Simulation summary

With DFT-r2SCAN, we obtain for the (102) surface of BeGeP2 (Pmma) a work function of 5.20 eV.
With DFT-r2SCAN, we obtain for the (110) surface of ErScZr2Ru4 (P4/mmm) a work function of 3.98 eV.
Calculations on the (10-12) surface of Ti2GaN (P6_3/mmc) with DFT-PBEsol yield a work function of 3.56 eV.
Calculations on the (331) surface of TiMoRu2 (Fm-3m) with DFT-PBEsol yield a work function of 4.36 eV.